DFT results

| formula | case | theory | Bader charge of Se (mean over 4 atoms 2.7 Å from the defect's centre) [e] | Bader charge of Zn (mean over 11 atoms 4.1 Å from the defect's centre) [e] |
|---|---|---|---|---|
| cubic ZnSe | lead dopant on a zinc site, charge state +2 | DFT (r2SCAN) | -0.66 | 0.80 |